At the vdW-DF-cx level, F (space group I4/m) shows a volume of 15.8 Å³/atom.